Simulation summary

| crystal | space group | system | functional | remark | highest optical phonon frequency at Γ [cm-1] |
|---|---|---|---|---|---|
| Ag2Zn | No. 139 | +2.4% biaxial strain in the (100) plane | r2SCAN meta-GGA | without LO-TO splitting | 163 |